Calculated properties

crystal  symmetry  case  method  remark  result
ZrB₂  P6/mmm  Ga impurity, rich limits set by the pure elements or spontaneous vacancies, ignoring other compounds  RPBE on r2SCAN geometries  the same calculation in r2SCAN missed its lab check; may not be converged with the cell's size; this route is in doubt  Zr-rich equilibrium activation enthalpy of diffusion via V_Zr, with its most stable site as the zero of energy 12.71 eV; activation energy for Zr-vacancy-mediated diffusion at equilibrium under B-rich conditions, referenced to the most stable site 6.22 eV
ZrSi₂  Cmcm  Ti impurity, rich limits set by the pure elements or spontaneous vacancies, ignoring other compounds  PBEsol on r2SCAN geometries  the same calculation in r2SCAN missed its lab check  Zr-rich equilibrium activation enthalpy of diffusion via V_Zr, with its most stable site as the zero of energy 9.66 eV; activation energy for Zr-vacancy-mediated diffusion at equilibrium under Si-rich conditions, referenced to the most stable site 6.50 eV